Calculated properties

According to rev-vdW-DF2//r2SCAN+rVV10, the reaction Cr* + 3 F* + 3 Hhfac(g) → Cr vacancy + Cr(hfac)3(g) + 3 HF(g) at a top Cr atom (originally bonded to 5 F) on five-coordinate site of CrF3(01-12) (1.27 nm^2 surface supercell) (remark: r2SCAN+rVV10 missed its lab check on which materials etch; includes a rearrangement of the surface; its electronic state is in doubt) has an overall reaction energy per atom removed of 2.56 eV.
At the ωB97M-V//r2SCAN+rVV10 level, the reaction La* + 3 Cl* + Htfac(g) → La vacancy + LaCl2(tfac)(g) + HCl(g) (tfac = trifluoroacetylacetonate) at a top La atom (originally bonded to 8 Cl) on LaCl3(10-10) slab (1.96 nm^2 surface supercell) (remark: r2SCAN+rVV10 missed its lab check on which materials etch) shows an overall reaction energy per atom removed of 4.76 eV.
At the RPBE//r2SCAN+rVV10 level, the etch reaction SnF4(s) + 3 NH3(g) → SnF(NH2)3(g) + 3 HF(g) of bulk solid SnF4 in I4/mmm (remark: only r2SCAN+rVV10 has a lab check's verdict) shows an overall reaction energy per atom removed of 1.76 eV.
At the HSE06-D3(BJ)//r2SCAN+rVV10 level, the etch reaction FeF3(s) + 3 Hacac(g) → Fe(acac)3(g) + 3 HF(g) of bulk solid FeF3 in R-3c (remark: only r2SCAN+rVV10 has a lab check's verdict; another spin state is close in energy) shows an overall reaction energy per atom removed of 1.45 eV.
At the HSE06-D3(BJ)//r2SCAN+rVV10 level, the reaction Mg* + 2 F* + H2O(g) → Mg vacancy + MgF(OH)(g) + HF(g) at a top Mg atom (originally bonded to 5 F) on MgF2(110) slab (1.58 nm^2 surface supercell) (remark: r2SCAN+rVV10 missed its lab check on which materials etch) shows an overall reaction energy per atom removed of 6.60 eV.
According to rev-vdW-DF2//r2SCAN+rVV10, the reaction In* + 3 F* + Hacnac(g) → In vacancy + InF2(acnac)(g) + HF(g) (acnac = 4-iminopent-2-en-2-olate) at a top In atom (originally bonded to 6 F) on InF3(01-12) slab (1.17 nm^2 surface supercell) (remark: r2SCAN+rVV10 missed its lab check on which materials etch) has an overall reaction energy per atom removed of 3.48 eV.
According to r2SCAN+rVV10, the reaction Hf* + 4 F* + en(g) → Hf vacancy + HfF4(en)(g) (en = ethylenediamine) at a top Hf atom (originally bonded to 6 F; already out on the surface, 6.3 Å from its lattice site) on F-terminated m-HfO2(-111) (18.3 F nm⁻²) (with surface reconstruction, 1.31 nm² surface cell) (remark: not checked against measurements; the surface has many rebuilt forms, and lower ones may exist; the surface is metastable, as it has a lower form) has an overall reaction energy per atom removed of 0.56 eV.
At the HSE06-D3(BJ)//r2SCAN+rVV10 level, the reaction Sn* + 4 F* + N2H4(g) → Sn vacancy + SnF4(N2H4)(g) at a top Sn atom (originally bonded to 5 O and 1 F) on fluorinated (110)-oriented rutile SnO2 with a surface fluorine concentration of 9.3 atoms nm⁻² (1.29 nm^2 surface supercell) (remark: not checked against measurements; sensitive to the slab's thickness) shows an overall reaction energy per atom removed of 4.43 eV.
According to ωB97M-V//r2SCAN+rVV10, the reaction Zn* + 2 F* + 2 SiCl4(g) → Zn vacancy + ZnCl2(g) + 2 SiFCl3(g) at a top Zn atom (originally bonded to 5 F) on ZnF2(101) slab (1.32 nm^2 surface supercell) (remark: r2SCAN+rVV10 missed its lab check on which materials etch) has an overall reaction energy per atom removed of 1.21 eV.
According to ωB97M-V//r2SCAN+rVV10, the etch reaction NiCl2(s) + 2 CH3COOH(g) → Ni(CH3COO)2(g) + 2 HCl(g) of bulk solid NiCl2 in R-3m (remark: only r2SCAN+rVV10 has a lab check's verdict; a structure isn't fully relaxed; another spin state is close in energy) has an overall reaction energy per atom removed of 2.89 eV.
According to ωB97M-V//r2SCAN+rVV10, the reaction Al* + 3 F* + THF(g) → Al vacancy + AlF3(THF)(g) at a top Al atom (originally bonded to 3 F and 3 O) on fluorinated α-Al2O3(0001) with 10.2 F/nm² (with surface reconstruction, 1.37 nm² surface cell) (remark: not checked against measurements; the surface has many rebuilt forms, and lower ones may exist) has an overall reaction energy per atom removed of 2.91 eV.
According to rev-vdW-DF2//r2SCAN+rVV10, the reaction Hf* + 4 F* + 3 Zn(C2H5)2(g) → Hf vacancy + HfF(C2H5)3(g) + 3 ZnF(C2H5)(g) at a top Hf atom (originally bonded to 6 F) on HfF4(-111) (1.78 nm² cell) (remark: r2SCAN+rVV10 missed its lab check on which materials etch) has an overall reaction energy per atom removed of 5.83 eV.
According to rev-vdW-DF2//r2SCAN+rVV10, the etch reaction 1/2 Cr2O3(s) + 3 HCOOH(g) → Cr(HCOO)3(g) + 1.5 H2O(g) of bulk solid Cr2O3 in R-3c (remark: only r2SCAN+rVV10 has a lab check's verdict; the last uptake includes an O atom's return to its site) has an overall reaction energy per atom removed of 0.79 eV.
According to HSE06-D3(BJ)//r2SCAN+rVV10, the reaction Ga* + 3 F* + 3 HNMe2(g) → Ga(NMe2)3(g) + 3 HF(g) at the added Ga atom (originally bonded to 6 F) on GaF3(01-12) with a single extra GaF3 formula unit (2.01 nm^2 surface supercell) (remark: r2SCAN+rVV10 missed its lab check on which materials etch) has an overall reaction energy per atom removed of 3.84 eV.
At the r2SCAN+rVV10 level, the etch reaction FeCl2(s) + 2 CO(g) → FeCl2(CO)2(g) of bulk solid FeCl2 in C2/m shows an overall reaction energy per atom removed of 0.32 eV.
At the rev-vdW-DF2//r2SCAN+rVV10 level, the reaction Co* + 2 F* + CH4(g) → Co vacancy + CoF(CH3)(g) + HF(g) at a top Co atom (originally bonded to 5 F) on CoF2(110) slab (1.25 nm^2 surface supercell) (remark: r2SCAN+rVV10 missed its lab check on which materials etch; its electronic state is in doubt) shows an overall reaction energy per atom removed of 4.67 eV.
According to r2SCAN+rVV10, the reaction Mg* + 2 HCl(g) + THF(g) → Mg vacancy holding 2 H + MgCl2(THF)(g) at a top Mg atom (originally bonded to 5 O) on bare MgO(100) (1.41 nm² cell) (remark: not checked against measurements) has an overall reaction energy per atom removed of -0.29 eV.
According to HSE06-D3(BJ)//r2SCAN+rVV10, the reaction Sc* + 3 F* + 3 Hdmae(g) → Sc vacancy + Sc(dmae)3(g) + 3 HF(g) (dmae = 2-dimethylaminoethoxide) at a top Sc atom (originally bonded to 5 F) on five-coordinate site of ScF3(100) (1.62 nm^2 surface supercell) (remark: r2SCAN+rVV10 missed its lab check on which materials etch; includes a rearrangement of the surface; the vacancy's form may be peculiar to r2SCAN+rVV10) has an overall reaction energy per atom removed of 5.78 eV.
According to ωB97M-V//r2SCAN+rVV10, the etch reaction NiF2(s) + C2H6(g) → NiF(C2H5)(g) + HF(g) of bulk solid NiF2 in P42/mnm (remark: only r2SCAN+rVV10 has a lab check's verdict; another spin state is close in energy) has an overall reaction energy per atom removed of 4.98 eV.
At the RPBE//r2SCAN+rVV10 level, the etch reaction CuI(s) + CH4(g) → Cu(CH3)(g) + HI(g) of bulk CuI in F-43m (remark: only r2SCAN+rVV10 has a lab check's verdict) shows an overall reaction energy per atom removed of 3.12 eV.
At the RPBE//r2SCAN+rVV10 level, the etch reaction ZrF4(s) + 2 Htfac(g) → ZrF2(tfac)2(g) + 2 HF(g) (tfac = trifluoroacetylacetonate) of bulk solid ZrF4 in C2/c (remark: only r2SCAN+rVV10 has a lab check's verdict) shows an overall reaction energy per atom removed of 0.81 eV.
At the RPBE//r2SCAN+rVV10 level, the reaction Hf* + 4 F* + 4 iPrOH(g) → Hf vacancy + Hf(OiPr)4(g) + 4 HF(g) at a top Hf atom (originally bonded to 6 F; already out on the surface, 6.3 Å from its lattice site) on F-terminated m-HfO2(-111) (18.3 F nm⁻²) (with surface reconstruction, 1.31 nm² surface cell) (remark: r2SCAN+rVV10 missed its lab check on which materials etch; the surface has many rebuilt forms, and lower ones may exist; the surface is metastable, as it has a lower form) shows an overall reaction energy per atom removed of 3.12 eV.
At the r2SCAN+rVV10 level, the reaction Al* + 3 F* + 3 SiBr4(g) → Al vacancy + AlBr3(g) + 3 SiFBr3(g) at a top Al atom (originally bonded to 6 F) on α-AlF3(01-12) at its sixfold site (1.92 nm² cell) (remark: this method missed its lab check on which materials etch) shows an overall reaction energy per atom removed of 4.78 eV.
According to ωB97M-V//r2SCAN+rVV10, the reaction Ba* + 2 F* + 2 NH3(g) → Ba vacancy + BaF2(NH3)2(g) at a top Ba atom (originally bonded to 7 F) on BaF2(111) (1.48 nm² cell) (remark: not checked against measurements) has an overall reaction energy per atom removed of 4.83 eV.
At the rev-vdW-DF2//r2SCAN+rVV10 level, the reaction Cu* + Cl* + 2 CNCH3(g) → Cu vacancy + CuCl(CNCH3)2(g) at a top Cu atom (originally bonded to 3 Cl) on CuCl(110) slab (1.60 nm^2 surface supercell) (remark: not checked against measurements; the whole slab distorted, so it may not be the real surface) shows an overall reaction energy per atom removed of -0.54 eV.
At the rev-vdW-DF2//r2SCAN+rVV10 level, the etch reaction LaF3(s) + 3 iPrOH(g) → La(OiPr)3(g) + 3 HF(g) of bulk LaF3 in P-3c1 (remark: only r2SCAN+rVV10 has a lab check's verdict) shows an overall reaction energy per atom removed of 5.76 eV.
At the r2SCAN+rVV10 level, the reaction Cu* + Br* + pyridine(g) → Cu vacancy + CuBr(py)(g) (py = pyridine) at a top Cu atom (originally bonded to 3 Br) on CuBr(110) slab (1.78 nm^2 surface supercell) (remark: not checked against measurements; the whole slab distorted, so it may not be the real surface) shows an overall reaction energy per atom removed of 0.69 eV.
At the HSE06-D3(BJ)//r2SCAN+rVV10 level, the reaction Sr* + 2 F* + CF3COOH(g) → Sr vacancy + SrF(CF3COO)(g) + HF(g) at a top Sr atom (originally bonded to 7 F) on SrF2(111) (1.29 nm² cell) (remark: r2SCAN+rVV10 missed its lab check on which materials etch) shows an overall reaction energy per atom removed of 6.05 eV.
According to RPBE//r2SCAN+rVV10, the reaction Fe* + CH3COOH(g) → Fe(CH3COO)(g) + 0.5 H2(g) at the added Fe atom (originally bonded to 4 Fe) on Fe(110) with an adatom (1.44 nm² cell) (remark: not checked against measurements) has an overall reaction energy per atom removed of 2.60 eV.
At the rev-vdW-DF2//r2SCAN+rVV10 level, the etch reaction ZnCl2(s) + H2O(g) → ZnCl(OH)(g) + HCl(g) of bulk solid ZnCl2 in Pna21 (remark: only r2SCAN+rVV10 has a lab check's verdict) shows an overall reaction energy per atom removed of 2.19 eV.
At the RPBE//r2SCAN+rVV10 level, the reaction In* + 3 F* + 3 SiI4(g) → In vacancy + InI3(g) + 3 SiFI3(g) at a top In atom (originally bonded to 3 O and 3 F) on fluorinated (111)-oriented slab of bixbyite In2O3 with 3.4 × 10¹⁴ fluorine atoms per cm² (1.78 nm^2 surface supercell) (remark: r2SCAN+rVV10 missed its lab check on which materials etch) shows an overall reaction energy per atom removed of -0.25 eV.
According to ωB97M-V//r2SCAN+rVV10, the reaction Mn* + 2 Cl* + dmpe(g) → Mn vacancy + MnCl2(dmpe)(g) (dmpe = 1,2-bis(dimethylphosphino)ethane) at a top Mn atom (originally bonded to 5 Cl) on MnCl2(10-14) slab (1.58 nm^2 surface supercell) (remark: not checked against measurements) has an overall reaction energy per atom removed of 1.26 eV.